Calculated properties

Formula, Case, Method, Remark, ¹⁷O quadrupolar coupling constant C_Q [MHz], ηQ
a-InGaZnO4 model prepared by cooling at 270 K/ps, "O atom (of a hydroxyl; neighbours In at 2.14 Å (which has 6 O), In at 2.45 Å (6 O); H at 0.970 Å; 0.97 Å from the defect) at interstitial H (charge -1; as a hydroxyl; nearest metals Zn at 2.5 Å, In at 2.7 Å, Ga at 2.9 Å, In at 3.0 Å and In at 3.0 Å)", r2SCAN, "such values missed their lab check; a learned potential made the glass; it may ionize in a larger cell; metals trap two of the electrons, and in HSE06 such forms are almost never as stable as charge +1", -6.13, 0.48